Calculated properties

1. one Co atom adsorbed on Si(111) with each topmost Si atom capped by a single Cl: r2SCAN+rVV10 d<sub>TS</sub>(ad–Si), shortest, lowest-barrier hop 2.20 angstrom, perpendicular height at the transition state for the most favourable hop, referenced to the clean surface's highest atom -1.18 angstrom, Hirshfeld spin moment (absolute value) of the diffusing adatom at the top of the lowest hopping barrier 1.16 Bohr magnetons